crystal	symmetry	case	method	remark	result
SnPt5Mg	P4/mmm, #123	-	PET-OMat-S (machine-learned potential)	-	G_VRH 60.86 GPa; Young's modulus (Voigt–Reuss–Hill average) 162.1 GPa; elastic tensor component C11 216.2 GPa; elastic tensor component C12 136.6 GPa; elastic tensor component C13 129.7 GPa; elastic tensor component C33 218.0 GPa
C6H16Al2Cl4N2	P-1	at 0.5 GPa	r²SCAN+D3(BJ)	-	electron effective mass 0.94 m₀
Al3B3N4As2	P3m1	-	r²SCAN+rVV10	doubtful: the average over energy may be far from the value at the Fermi level itself, and can even change the other way	average DOS within approximately ±0.4 eV of the Fermi level 0.092 states/eV per atom
gamma′-Co3Ti	-	-	PBEsol+SOC	-	net spin moment 0.58 μ_B/atom